yttrium scandium aluminum nitride (YScAlN3) in #47; PET-MAD-S 1.6+D3(BJ) (machine-learned potential); atomic volume 11.5 A^3/atom